DFT results

[r²SCAN] Ca2Cu3Ga6 (P-62m): average QTAIM atomic volume of Ca = 13.9 Å³, average QTAIM atomic volume of Cu = 18.4 Å³, average QTAIM atomic volume of Ga = 19.3 Å³
[r²SCAN] Sc2Co5Zn5 (Pmmm, No. 47): average QTAIM atomic volume of Sc = 11.8 Å³, average QTAIM atomic volume of Co = 14.9 Å³, average QTAIM atomic volume of Zn = 14.4 Å³